Simulation summary

| Formula | Method | Remark | Thermodynamic energy threshold E_thr at 0 K [eV] |
|---|---|---|---|
| the gas-phase ion-pair formation e⁻ + ZrBr → Zr⁺ + Br⁻ + e⁻ | B2GP-PLYP-D3(BJ)//ωB97X-D3(BJ) | not checked against measurements; a ground state's spin is unsure; an atom's spin-orbit lowering may be too small | 7.31 |